{"compound": "C12H8AuN5O3", "space_group": "#5", "method": "TASK", "calculated bandgap energy [eV]": 2.0}
{"compound": "ZrVCu2Ga4", "space_group": "#99", "system": "uniaxial strain ε = +3% along [100]", "method": "HSE12s", "calculated bandgap energy [eV]": 0.0}